DD-r2SCAN + one-dimensional multiphonon theory with HSE06 coupling predicts that the C interstitial in α-aluminium oxide (R$\bar{3}$c) (net spin 0 μB at charge +2 and 1 μB at charge +1, in a metastable form at charge +2) (remark: the same atoms are lower as another defect; one charge is never the lowest (negative U); from an extrapolated curve; near or past the s-wave limit, so it only shows fast capture; such values missed their lab check badly, and real capture can be far faster) has an electron capture cross-section σ$_n$ at room temperature via direct multiphonon emission, defect charge q = +2 before capture of 4.4e-13 cm².
DFT-r2SCAN gives silicon impurity at the (11$\bar{2}$3)[1$\bar{1}$00] symmetric tilt boundary in hexagonal close-packed ruthenium (substituting for Ru 1.7 Å from the boundary plane, one solute atom per 0.83 nm²) (remark: this method missed its lab check) an energy of the segregated solute minus that of the solute on a substitutional site in bulk Ru of -0.85 eV.
r2SCAN + Landauer transport gives Ag at the symmetric Σ9 (221)[1$\bar{1}$0] tilt GB in Cu (fcc) (substituting for Cu, 2.61 solute atoms per nm²) (remark: this method missed its lab check on pure metals' clean boundaries) an impurity-induced excess boundary resistance (resistance × area) of 0.012 fΩ m², a Sharvin-corrected specific resistance of 0.260 fΩ m², a mean electron reflection probability of 22.9 % and a ballistic Landauer conductance per unit area of 0.8796 ×10¹⁵ S/m².
r2SCAN+rVV10//rev-vdW-DF2 predicts that the CHC* adlayer on Ni–Si-terminated NiSi(010) (cell axes b < a < c) (1.16 nm² cell) (remark: not checked against measurements) has an average formation energy per adsorbate with respect to CH$_4$ and H$_2$ gases, 0.9 adsorbates/nm² of 3.03 eV.
r2SCAN on r2SCAN+rVV10 geometries gives a Cl atom (in Cl3Si; bonded to Si) of reacted SiCl4 (split into Cl3Si (on Rh) and Cl (on Rh)) on adsorbate-free Rh (111) facet (coverage 1.01 per nm²) (remark: other products may be lower) a Cl Bader charge (ground state) of -0.73 e, a Bader charge of Cl with the core hole (hole charge included) of -0.05 e and a screening electrons gained by the adsorbate with the core hole (Bader count, which overstates charge transfer) of 0.78.
harmonic transition-state theory on optB88-vdW//rev-vdW-DF2 predicts that the reaction CHOH* → HCO* + H* on W(110) (remark: the same calculation in rev-vdW-DF2 missed its lab check on barriers) has a lg(k$_{fwd}$/s⁻¹) at 200 °C of 7.7, a lg(k$_{fwd}$/s⁻¹) at 300 °C of 8.6, a lg(k$_{fwd}$/s⁻¹) at 400 °C of 9.3 and a log10 of the backward rate constant in site⁻¹ s⁻¹ at 300 °C and unit coverages of -5.2.
r2SCAN+rVV10 predicts that wurtzite Al0.75Sc0.25N with O on 6.25% of the anion sites and compensating vacancies on 2.08% of the cation sites ((0001) film at +2% biaxial strain, one quasi-random Al35Sc12N45O3 cell, single domain) (remark: not checked against measurements) has a stiffness matrix element C11 of 296 GPa, a stiffness matrix element C12 of 127 GPa, a stiffness matrix element C13 of 117 GPa, a stiffness matrix element C33 of 203 GPa and a stiffness matrix element C44 of 112 GPa.
rev-vdW-DF2 predicts that NHNH(ads) → NHN(ads) + H(ads) on HfN(100) with mixed Hf/N termination (remark: the program warned about an electronic state) has a N-H bond length in the transition state (breaking bond) of 1.61 Å, an imaginary frequency of the transition state (magnitude, rigid slab) of 898 cm-1, a net Bader charge on the adsorbate in the activated complex of -1.21 e and a zero-point vibrational energy correction to the forward reaction barrier of -0.17 eV.
ωB97M-V//ωB97X-D3(BJ) predicts that the gas-phase dissociation Ir(acac)⁻ → Ir + acac⁻ (acac: acetylacetonato) (remark: not checked against measurements; includes a large, rough spin-orbit shift; a ground state's spin is unsure) has a dissociation energy at 0 K of 1.11 eV.
DFT-r2SCAN predicts that H_i in a-In-Ga-Zn-O (In:Ga:Zn = 1:4:1) (charge -1, as a hydroxyl whose O is bonded to In at 2.25 Å, In at 2.32 Å, In at 2.42 Å, with the next O 1.8 Å from H) (remark: a learned potential made the glass; this method's wavenumbers just missed their lab check) has a ν_O-H (harmonic) of 3357 cm-1, a d_O-H of 0.984 Å and a QTAIM charge of H of 0.60 e.
DFT-r2SCAN gives an O atom (bonded to 1 In, 1 Ga and 1 Zn; 3.78 Å from the defect) at an O vacancy (charge 0; the missing O was bonded to 2 In and 1 Zn; nearest metals In at 1.6 Å, In at 2.3 Å, Ga at 2.8 Å, Zn at 2.9 Å and Ga at 3.4 Å) in amorphous In-Ga-Zn oxide (In:Ga:Zn = 3:2:1) (remark: not checked against measurements; a learned potential made the glass; with the core hole its sign may differ) an initial-state chemical shift of the O 1s binding energy from its mean in the defect-free film of -0.87 eV and a change in the atom's initial-state O 1s binding energy on introducing the defect of 0.01 eV.
DFT-r2SCAN predicts that an In atom (bonded to 6 O; 3.40 Å from the defect) at interstitial H (charge -1; as a hydroxyl; nearest metals Zn at 2.3 Å, Ga at 2.3 Å, In at 2.6 Å, Ga at 2.7 Å and Ga at 3.2 Å) in amorphous-phase InGaZnO$_4$ (remark: not checked against measurements; a learned potential made the glass; it may ionize in a larger cell; metals trap two of the electrons, and in HSE06 such forms are almost never as stable as charge +1; includes a lasting rearrangement of the glass; without the cell's charged background, about 0.2 eV higher per unit of positive charge; with the core hole its sign may differ) has an initial-state chemical shift of the In 1s binding energy from its mean in the defect-free film of 0.26 eV and a change in the atom's initial-state In 1s binding energy on introducing the defect of -0.17 eV.
unimolecular rate theory on ωB97M(2)//PBE0-D3(BJ) gives gaseous RuCl4 (10 Pa in 100 Pa of N2) (remark: the same calculation in ωB97M-V missed its lab check on main-group rates; the fastest channel needs a change of spin, so may be far slower; a ground state's spin is unsure) a decadic logarithm of the maximum total rate coefficient for single-step unimolecular decomposition in s⁻¹ at 100 °C of -20.1, a decadic logarithm of the maximum total rate coefficient for single-step unimolecular decomposition in s⁻¹ at 200 °C of -12.5, a decadic logarithm of the maximum total rate coefficient for single-step unimolecular decomposition in s⁻¹ at 300 °C of -8.1, a decadic logarithm of the maximum total rate coefficient for single-step unimolecular decomposition in s⁻¹ at 400 °C of -5.0 and a temperature at which the upper bound on the total single-step unimolecular decomposition rate constant reaches 0.01 s⁻¹ of 550 °C.
r2SCAN+rVV10 predicts that a free-standing (110) film of 8 cation layers cut from monoclinic (P21/c) Hf0.5Zr0.5O2 (Hf and Zr in alternate planes, 2×1 cell, bare) (remark: not checked against measurements) has an ECoN in cation layer 1 (numbered from the side with the higher vacuum level) of 5.3, an ECoN in cation layer 2 (numbered from the side with the higher vacuum level) of 6.5, an ECoN in cation layer 3 (numbered from the side with the higher vacuum level) of 6.7, an ECoN in cation layer 4 (numbered from the side with the higher vacuum level) of 6.7, an ECoN in cation layer 5 (numbered from the side with the higher vacuum level) of 6.7 and an ECoN in cation layer 6 (numbered from the side with the higher vacuum level) of 6.7.
r2SCAN+rVV10 gives a short-circuited Pt(001)/PbTiO$_3$(001)/Pt(001) capacitor with a tetragonal P4mm film (17 cation planes thick, ending in TiO2, fcc Pt strained to fit the film, abrupt single-domain model, with Zr in place of all the outermost cations at its top interface, polarized away from the top interface, planes counted from the interface that the polarization points away from) (remark: not checked against measurements) a DOS at the Fermi level in cation layer 1 of 0.025 per eV per cation, a DOS at the Fermi level in cation layer 2 of 0.0041 per eV per cation, a DOS at the Fermi level in cation layer 3 of 0.0015 per eV per cation, a DOS at the Fermi level in cation layer 4 of 7.9e-05 per eV per cation, a DOS at the Fermi level in cation layer 5 of 2.1e-05 per eV per cation and a DOS at the Fermi level in cation layer 6 of 2.4e-06 per eV per cation.
PBE0-D3(BJ)//ωB97X-D3(BJ) predicts that Co(CO)$_2$(NO)(PH$_3$) → Co(CO)$_2$(PH$_3$) + NO (gas phase) (remark: not checked against measurements) has a 0 K bond dissociation energy of 1.96 eV.
PBEsol ΔSCF on HSE06+D3(BJ) geometries predicts that an O atom (bonded to 3 Hf at 2.00 to 2.30 Å; 3.5 Å from the defect's centre; 6.7 Å into the amorphous HfO2 from the interface) at an O vacancy (charge +2; 6.1 Å into the amorphous HfO2 from the interface) in a stack of amorphous HfO$_2$ film on a monolayer of MoS$_2$ (remark: atoms' shifts narrowly missed their lab check; one small model of the interface; includes a wider rearrangement of the stack) has an O 1s chemical shift relative to the same atom in the absence of the defect of 0.83 eV, a contribution of initial-state effects to the oxygen 1s XPS shift compared with the same atom without the defect of 0.80 eV and a final-state term of ΔE$_B$(O 1s) relative to the same atom in the defect-free model of 0.03 eV.
B3LYP-D4/C-PCM gives the third transition state in the aqueous oxidation of the Ga-P bond of Ga(OH)2(H2O)-PH2 (a cluster model of GaP) by H2O2 (3 further explicit waters, etchant at 1 mol/L, multistep oxidation; at this point: Ga-P breaks) a Ga-P bond distance (bond to the leaving group) of 3.379 Å and an imaginary frequency magnitude of 32 cm-1.
r2SCAN+rVV10 predicts that a free-standing (011) film of 10 cation layers cut from polar orthorhombic (Pca21) HfO2 (polar axis c, bare) (remark: not checked against measurements; includes the effect of the field from its faces' net charge; it may have no barrier to the lower form; only metastable) has a surface excess energy per unit area relative to the parent crystal, averaged over both sides of 2.254 J m-2, a relative energy with the bulk monoclinic (P21/c) phase set to zero of 567.2 meV per cation and an E − E$_{min}$ (E$_{min}$: lowest energy found for this film) of 87 meV per cation.
DLPNO-CCSD(T)/CBS//B3LYP-D4 plus ωB97M-V/SMD solvation gives the aqueous cleavage of the Ge-N bond of Ge(OH)3-NH2 (a cluster model of the oxidised surface of a nitride of Ge) by F⁻ (3 further explicit waters, etchant at 1 mol/L, associative path) (remark: this method missed its lab check) a Gibbs free energy change for forming the third intermediate (adduct) from the isolated reactants at 25 °C of 31.3 kJ/mol, a ΔG‡ of TS4 (Ge–N bond scission) measured from the separated reactants at 25 °C of 39.5 kJ/mol and a Gibbs free energy of the product complex relative to the separated reactants at 25 °C of 3.2 kJ/mol.
optB88-vdW//rev-vdW-DF2 predicts that the dissociation of adsorbed CCH$_2$CHCCCH$_2$CHC into adsorbed CCHCH$_2$CCCHCHC and H on Ir(111) (remark: the same calculation in rev-vdW-DF2 missed its lab check) has an intrinsic activation energy of the surface step, from the adsorbed reactant of 0.92 eV.
PBEsol (partly with r2SCAN force constants) + T-matrix and Boltzmann transport predicts that substitutional Mo on the Ga site in zinc-blende gallium(III) phosphide (F$\bar{4}$3m) (charge -1, no free-carrier scattering, 1e20 defects/cm³) (remark: the same calculation in r2SCAN missed its lab check on dopants that give free carriers; the defect's scattering is probably a little low; from a small supercell, whose images affect the defect strongly) has a lattice thermal conductivity suppression (1 − κ$_L$/κ$_L$,0) at room temperature of 32 % and an additional thermal resistivity at room temperature of 4.8 m K/kW.
ωB97M-V//PBE0-D3(BJ) predicts that the gas-phase reaction Zn(OEt)2 + H2O → Zn(OH)(OEt) + EtOH (remark: not checked against measurements) has an enthalpy change of the reaction at 298 K of -2.8 kJ/mol, a reaction Gibbs free energy at 298 K and 1 bar of -11 kJ/mol, a reaction Gibbs free energy at 500 K and 1 bar of -19 kJ/mol and a reaction Gibbs free energy at 700 K and 1 bar of -27 kJ/mol.
DFT-r2SCAN predicts that InAs (F-43m) with Te replacing 1.56% of the As atoms (2.8×10²⁰ cm⁻³) (periodic array of neutral dopants, at the undoped r2SCAN+rVV10 lattice, no spin-orbit coupling) (remark: not checked against measurements) has a band velocity at the Fermi surface normalized to the undoped band's (corrected for the dopant array's band folding) of 1, a fraction of spectral weight remaining in the unfolded band at the Fermi surface (FS) of 99 %, a proportion of the band's wavefunction weight on Te sites at E = E$_F$ of 0.8 % and a projected weight of the undoped band on the atom to be replaced, at the Fermi surface of 0.6 %.